We ran r2SCAN meta-GGA on Cu₈Zn₂GaGe (P1̄) (remark: doubtful: it includes the strain energy of another functional's geometry) and found that its E_mix (ref. Cu₄ZnGa and Cu₄ZnGe, both C2/m) is -0.297 meV per atom.
We ran HSE06 hybrid DFT on Hf substituting for Sr in SrAl4O7 (C2/c) (1 in 4) (remark: doubtful) and found that its total magnetization of the cell is 0.500 Bohr magnetons.